AM05 gives NiNbGe$_{2}$ [No. 129] (ferromagnetically ordered) (remark: doubtful: it includes the strain energy of another functional's geometry) a formation enthalpy of -0.41 eV/atom. TM predicts that SrPtZn4 [P-6m2] has a formation enthalpy of -0.34 eV/atom. HSE gives BaSrBiSbO$_{6}$ [No. 216] a formation enthalpy of -2.04 eV/atom. GGA-PBEsol predicts that ZrTaAu$_{8}$ [No. 65] has a formation enthalpy of -0.17 eV/atom. rMS-RPBEl gives Ta$_{3}$TiC$_{2}$Pb$_{2}$ [No. 156] a formation enthalpy of -0.32 eV/atom. HSE gives ZnSnO3 [R32] a formation enthalpy of -1.56 eV/atom. HSE gives CrAl$_{2}$S$_{4}$ [No. 2] (remark: doubtful: it includes the strain energy of another functional's geometry) a formation enthalpy of -1.13 eV/atom. GGA-PBEsol predicts that CaSe$_{2}$ [No. 15] has a formation enthalpy of -1.28 eV/atom. r2SCAN+D4 predicts that Sr$_{2}$AuP [No. 160] has a formation enthalpy of -0.98 eV/atom. MACE-MPA-0 (machine-learned potential) predicts that Sc$_{3}$AlO [No. 221] has a formation enthalpy of -1.52 eV/atom. GGA-PBEsol predicts that Pb$_{3}$Nb$_{2}$O$_{8}$ [No. 166] has a formation enthalpy of -1.96 eV/atom. optB88-vdW gives SnPt$_{3}$Se$_{8}$ [No. 12] a formation enthalpy of -0.37 eV/atom. r2SCAN+D3(BJ) gives K2CdSnCl6 [R3] (remark: doubtful: it includes the strain energy of another functional's geometry) a formation enthalpy of -1.70 eV/atom. MACE-MPA-0 (machine-learned potential) predicts that HfAu$_{5}$Zn$_{4}$ [No. 123] has a formation enthalpy of -0.28 eV/atom. GGA-PBEsol gives Sr$_{3}$Bi$_{2}$O$_{4}$Te$_{2}$ [No. 166] (remark: doubtful: it includes the strain energy of another functional's geometry) a formation enthalpy of -1.67 eV/atom. SevenNet-0 (machine-learned potential) gives YScNb$_{2}$Si$_{2}$ [No. 46] a formation enthalpy of -0.64 eV/atom.